First-principles data

* Pt(NH3)4Cl2 [I4/mmm]: r²SCAN+rVV10 shifted to the HSE06 gap photon energy hν at the 1 per micron onset of direct absorption 5.55 eV, calculated onset–gap separation (E_onset − E_gap) 1.29 eV, photon energy hν at the 10 per micron onset of direct absorption 5.72 eV, direct absorption coefficient at 589 nm 0.00 per μm, maximum theoretical PV efficiency for a 0.5-micrometer-thick absorber (direct absorption only) 0.0 %
* orthorhombic cesium magnesium sulfide (Cs2Mg3S4) [Ibam]: r²SCAN+rVV10 shifted to the HSE06 gap photon energy hν at the 1 per micron onset of direct absorption 4.82 eV, calculated onset–gap separation (E_onset − E_gap) 0.28 eV, photon energy hν at the 10 per micron onset of direct absorption 5.34 eV, direct absorption coefficient at 589 nm 0.00 per μm, maximum theoretical PV efficiency for a 0.5-micrometer-thick absorber (direct absorption only) 0.0 %
* Hf3ZrO8 [P-1]: r²SCAN shifted to the HSE06 gap photon energy hν at the 1 per micron onset of direct absorption 5.60 eV, calculated onset–gap separation (E_onset − E_gap) 0.08 eV, photon energy hν at the 10 per micron onset of direct absorption 6.33 eV, direct absorption coefficient at 589 nm 0.00 per μm, maximum theoretical PV efficiency for a 0.5-micrometer-thick absorber (direct absorption only) 0.0 %
* ScGaTeO6 [P-31c]: r²SCAN shifted to the HSE06 gap photon energy hν at the 1 per micron onset of direct absorption 5.39 eV, calculated onset–gap separation (E_onset − E_gap) 0.13 eV, photon energy hν at the 10 per micron onset of direct absorption 5.76 eV, direct absorption coefficient at 589 nm 0.00 per μm, maximum theoretical PV efficiency for a 0.5-micrometer-thick absorber (direct absorption only) 0.0 %
* monoclinic indium antimonate (InSbO4) [P21/c]: r²SCAN shifted to the HSE06 gap photon energy hν at the 1 per micron onset of direct absorption 3.16 eV, calculated onset–gap separation (E_onset − E_gap) 0.22 eV, photon energy hν at the 10 per micron onset of direct absorption 4.69 eV, direct absorption coefficient at 589 nm 0.00 per μm, maximum theoretical PV efficiency for a 0.5-micrometer-thick absorber (direct absorption only) 3.3 %
* monoclinic rubidium lithium lead oxide (Rb2Li2PbO4) [C2/m]: r²SCAN shifted to the HSE06 gap photon energy hν at the 1 per micron onset of direct absorption 3.27 eV, calculated onset–gap separation (E_onset − E_gap) 0.28 eV, photon energy hν at the 10 per micron onset of direct absorption 3.72 eV, direct absorption coefficient at 589 nm 0.00 per μm, maximum theoretical PV efficiency for a 0.5-micrometer-thick absorber (direct absorption only) 2.3 %
* C15H9F5N2O3 [P-1]: r²SCAN+rVV10 shifted to the HSE06 gap photon energy hν at the 1 per micron onset of direct absorption 3.54 eV, calculated onset–gap separation (E_onset − E_gap) 0.03 eV, photon energy hν at the 10 per micron onset of direct absorption 3.75 eV, direct absorption coefficient at 589 nm 0.00 per μm, maximum theoretical PV efficiency for a 0.5-micrometer-thick absorber (direct absorption only) 1.1 %
* monoclinic C6H6N2O4S [P21]: r²SCAN+rVV10 shifted to the HSE06 gap photon energy hν at the 1 per micron onset of direct absorption 4.17 eV, calculated onset–gap separation (E_onset − E_gap) 0.00 eV, photon energy hν at the 10 per micron onset of direct absorption 4.31 eV, direct absorption coefficient at 589 nm 0.00 per μm, maximum theoretical PV efficiency for a 0.5-micrometer-thick absorber (direct absorption only) 0.0 %